{"compound": "amorphous SiO₂ after drying, with exposed, strained Si and a free OH coverage of 1.4 per nm²", "system": "reaction Si3H8 → SiH(SiH3)2* + H* (opening one of the surface's Si-O bonds), 1.45 nm² supercell", "method": "r2SCAN+rVV10", "remark": "one patch of a glass that a learned potential made; the slab has a lower form", "length of the new Si-O bond in the product [Å]": 1.67, "length of the new H-Si bond in the product [Å]": 1.45}